Calculated properties

| Crystal | Symmetry | System | experiment | Functional | Result |
|---|---|---|---|---|---|
| Zr2RuNiSi2 | R-3m | - | - | DFT-LDA | density 6.535 g/cm³; mean distance to the nearest neighbour 2.486 Å; lattice constant a 3.914 Å; lattice constant c 22.89 Å; mean distance from the Zr site to its 7 nearest neighbours 2.704 Å |
| Cr3PO7 | R3m | - | - | GGA-PBEsol | density 4.009 g/cm³; mean distance to the nearest neighbour 1.718 Å; lattice constant a 7.971 Å; lattice constant c 6.751 Å; mean distance from the Cr site to its 4 nearest neighbours 1.893 Å |
| epsilon-iron monosilicide | - | +0.8% biaxial strain in the (001) plane | unstrained FeSi (fersilicite, P213): density = 6.18 g/cm³ (calculated from unit cell, X-ray density) | r2SCAN meta-GGA | density 6.453 g/cm³; mean distance to the nearest neighbour 2.263 Å; shortest distance from Si to its first shell of neighbours 2.263 Å; longest distance from Si to its first shell of neighbours 2.752 Å; strain normal to the (001) plane -0.499 % |
| WN | F-43m | - | WN (phase not stated): density = 15940 kg/m³, or 15.94 g/cm³ | r2SCAN meta-GGA | density 13.09 g/cm³; mean distance to the nearest neighbour 2.012 Å; lattice constant a 4.647 Å; shortest distance from W to another atom 2.012 Å |